[DFT-HSE06] PtNi2Si4 [R-3m]: bulk elastic modulus = 184 GPa
[DFT-PBEsol] CeCuOSe [P4/nmm]: bulk elastic modulus = 85 GPa
[PET-MAD-S 1.6 (machine-learned potential)] NbRu5Al4 [P4/mmm]: bulk elastic modulus = 203 GPa
[DFT-PBEsol] Hf2FeCoAl8 [I4/mmm]: bulk elastic modulus = 123 GPa
[DFT-HSE06] Ti2RuZn [P4/mmm]: bulk elastic modulus = 172 GPa
[PET-OMat-S (machine-learned potential)] Mn3CrRu4 [Im-3m]: bulk elastic modulus = 221 GPa
[DFT-PBEsol] CuBO2 [I-42d]: bulk elastic modulus = 227 GPa
[PET-OMat-S (machine-learned potential)] HfZrCrMo3 [R3m]: bulk elastic modulus = 187 GPa
[HISS] SrLa2HfO6 [R3]: bulk elastic modulus = 117 GPa
[MACE-MPA-0 (machine-learned potential)] ZrVRu2 [Fm-3m]: bulk elastic modulus = 171 GPa
[DFT-PBEsol] VRh2Pt [P4/mmm]: bulk elastic modulus = 288 GPa
[MACE-MPA-0 (machine-learned potential)] MgPbCdCuTe4 [P2/m]: bulk elastic modulus = 34 GPa
[DFT-PBEsol] Nb4SiC2Sb [P-6m2]: bulk elastic modulus = 203 GPa
[PET-OMat-S (machine-learned potential)] La2Rh3Al [R-3m]: bulk elastic modulus = 108 GPa
[HSE12s] Zr2CrAu [Fm-3m] (remark: doubtful: a missing or small moment may come from starting with too little spin, or none): bulk elastic modulus = 144 GPa
[DFT-PBEsol] La2MnZnN [P4/mmm]: bulk elastic modulus = 84 GPa
[PET-OMat-S (machine-learned potential)] Ti3Ge [I4/mmm]: bulk elastic modulus = 114 GPa
[DFT-PBEsol] SrMgPdSi2 [I-4m2]: bulk elastic modulus = 82 GPa
[DFT-PBEsol] CsPS3 [Immm]: bulk elastic modulus = 9 GPa
[DFT (LDA)] BaSr2As2 [P-3m1]: bulk elastic modulus = 28 GPa
[DFT-HSE06] Nb2PbC [P6_3/mmc]: bulk elastic modulus = 165 GPa
[PET-MAD-S 1.6 (machine-learned potential)] HgGa4P4S [R3m]: bulk elastic modulus = 74 GPa
[DFT-HSE06] MgY3O [Pmmm]: bulk elastic modulus = 61 GPa
[DFT-r2SCAN] B5N3As2 [Imm2]: bulk elastic modulus = 216 GPa